gas-phase reaction GaMe2(iPr) → GaHMe2 + propene
functional: transition-state theory on CCSD(T)//PBE0-D3(BJ)
remark: not checked against measurements
log10 of the first-order rate coefficient at the high-pressure limit, in s⁻¹, at 300 °C: -0.9
log10 of the first-order rate coefficient at the high-pressure limit, in s⁻¹, at 400 °C: 1.2

gas-phase reaction AlMe2(NiPr2) → AlHMe2 + iPrN=CMe2
functional: transition-state theory on r2SCAN-D4//PBE0-D3(BJ)
remark: not checked against measurements; the saddle lies below the separated products
log10 of the first-order rate coefficient at the high-pressure limit, in s⁻¹, at 200 °C: 0.8

gas-phase reaction InH2(SiH3) → InH + SiH4
functional: transition-state theory on ωB97M-V//PBE0-D3(BJ)
remark: not checked against measurements
log10 of the first-order rate coefficient at the high-pressure limit, in s⁻¹, at 200 °C: -4.0
log10 of the first-order rate coefficient at the high-pressure limit, in s⁻¹, at 300 °C: -1.1
log10 of the first-order rate coefficient at the high-pressure limit, in s⁻¹, at 400 °C: 0.9

gas-phase reaction AlMe2(tBu) → AlHMe2 + Me2C=CH2
functional: transition-state theory on PBE0-D3(BJ)
remark: not checked against measurements
log10 of the first-order rate coefficient at the high-pressure limit, in s⁻¹, at 200 °C: -1.1
log10 of the first-order rate coefficient at the high-pressure limit, in s⁻¹, at 300 °C: 1.3

gas-phase reaction TaCl4(NMe2) → TaHCl4 + MeN=CH2
functional: transition-state theory on CCSD(T)//PBE0-D3(BJ)
remark: not checked against measurements; the saddle lies below the separated products
log10 of the first-order rate coefficient at the high-pressure limit, in s⁻¹, at 400 °C: -1.1